Computed values

When K3Ce2AcSe6 (space group C2/m) is calculated with r²SCAN+rVV10, the cell volume per atom is 32.1 Å³/atom.
When K3Tl3ZnF8 (space group R-3m) is calculated with r²SCAN with spin–orbit coupling, the spin-orbit-induced spin splitting in the valence band is 0.00 meV, the coefficient α of the SOC-induced valence-band spin splitting is 0.00 eV Å, the conduction-band spin splitting is 0.00 meV and the conduction-band spin-splitting coefficient α is 0.00 eV Å.
When Zn2RuCl8 (space group P-1) is calculated with r²SCAN+rVV10, the effective hole mass for density of states calculations is 6.9 m_0, the effective density of states in the valence band at 300 K is 4.6e+20 cm⁻³ and the energy separation to the next valence band of the same spin is 0.38 eV.
When Eu3NpO7 (space group P-1) is calculated with r²SCAN, the cell volume per atom is 15.0 Å³/atom.
When C16H20MnN2O18 (space group P-1) is calculated with r²SCAN+U+rVV10, the H–O nearest-neighbor distance is 0.97 Å, the H–C nearest-neighbor distance is 1.08 Å, the C–O nearest-neighbor distance is 1.22 Å, the N–O nearest-neighbor distance is 1.23 Å, the closest C–C contact distance is 1.38 Å and the Mn–O nearest-neighbor distance is 2.15 Å.
When Li2O2 (space group Immm) is calculated with r²SCAN, the ⟨q_Bader⟩(Li) is 0.90 e and the ⟨q_Bader⟩(O) is -0.90 e.
We ran r²SCAN on Rh3GaB (space group P63/mmc) and found that its ρλ along the worst axis is 11.8 ×10⁻¹⁶ Ω m².
When Cs3In2I5Br2 (space group I4/mmm) is calculated with r²SCAN+rVV10, the cell volume per atom is 45.0 Å³/atom.
We ran r²SCAN on Y3RuRh2 (space group Cmmm) and found that its ε_2 at 0.5 eV excluding the intraband (Drude) term is 60, its ε_2 at 0.75 eV excluding the intraband (Drude) term is 45, its ε_2 at 1 eV excluding the intraband (Drude) term is 32, its ε_2 at 1.25 eV excluding the intraband (Drude) term is 21, its ε_2 at 1.5 eV excluding the intraband (Drude) term is 15 and its ε_2 at 2 eV excluding the intraband (Drude) term is 10.
We ran r²SCAN+rVV10 on K3PaU2As6 (space group C2/m) and found that its energy separation to the next valence band of the same spin is 0.13 eV.
We ran r²SCAN on Ca3Au9Sb2 (space group Immm) and found that its real permittivity ε′ at 633 nm is -9.7 and its imaginary part of the dielectric function at 633 nm is 19.
We ran r²SCAN on Y3Ag3Ge2Si (space group P-62m) and found that its ħω_p is 1.25 eV, its rms band velocity at the Fermi level is 3.59 ×10⁵ m/s, its ρλ is 124 ×10⁻¹⁶ Ω m², its smallest principal plasma frequency is 0.82 eV, its maximum plasma frequency is 1.83 eV and its best-axis ρλ is 62.3 ×10⁻¹⁶ Ω m².
When Ba2PtGe (space group R3m) is calculated with r²SCAN+rVV10, the ρλ along the worst axis is 110 ×10⁻¹⁶ Ω m².
We ran r²SCAN+U on KLiMn2Si4O12 (space group C2/m) and found that its m_h* along a is 36 m_0.
We ran r²SCAN on Mg2InGe (space group P21/m) (remark: metallic, and in good metals electrons carry most of the heat) and found that its Pugh's ratio B/G is 2.27, its longitudinal sound velocity is 4.21 km/s, its transverse acoustic velocity is 2.22 km/s, its average elastic wave velocity v_m is 2.48 km/s, its Debye temperature θ_D is 266 K and its minimum lattice contribution to the thermal conductivity is 0.62 W/(m K).
When Cs2GeO3 (space group P21/c) is calculated with r²SCAN, the E_hull is 0.0 meV per atom, the cohesive energy per atom is 4.19 eV atom⁻¹ and the ρ_calc is 4.66 g/cc.
When Ca3Co2Si4O14 (space group Cm) is calculated with r²SCAN+U, the E_hull is 81 meV per atom and the ρ_calc is 3.09 g/cc.
When Ag6InSb (space group P-6m2) is calculated with r²SCAN, the orbital-resolved DOS at E_F for Ag 4d (eV⁻¹ per Ag atom) is 0.041, the orbital-resolved DOS at E_F for In 5s (eV⁻¹ per In atom) is 0.065, the orbital-resolved DOS at E_F for In 5p (eV⁻¹ per In atom) is 0.58, the orbital-resolved DOS at E_F for Sb 5s (eV⁻¹ per Sb atom) is 0.048 and the orbital-resolved DOS at E_F for Sb 5p (eV⁻¹ per Sb atom) is 0.42.
We ran r²SCAN on LaTaB4 (space group P6/mmm) and found that its ⟨q_Bader⟩(La) is 1.04 e, its ⟨q_Bader⟩(Ta) is 1.66 e and its ⟨q_Bader⟩(B) is -0.67 e.
We ran r²SCAN+U+rVV10 on In3Ti2Cl9 (space group Cmc21) and found that its Ti–Cl nearest-neighbor distance is 2.34 Å and its In–Cl nearest-neighbor distance is 2.95 Å.
We ran r²SCAN on ZrOSe (space group P4/nmm) and found that its average Bader volume of Zr is 11.3 Å3, its average Bader volume of O is 10.6 Å3 and its average Bader volume of Se is 23.2 Å3.
When Y3IrCu3 (space group C2/m) is calculated with r²SCAN, the hyperbolic bandwidth is 0.00 eV and the interband ε_2 averaged over 800–2500 nm is 37.
We ran r²SCAN+U on Mg14CoAlO16 (space group P4/mmm) and found that its Al–O nearest-neighbor distance is 1.93 Å, its Mg–O nearest-neighbor distance is 1.96 Å and its Co–O nearest-neighbor distance is 2.10 Å.
We ran r²SCAN on BiZrO4 (space group Cmmm) and found that its formation energy is -2.30 eV atom⁻¹.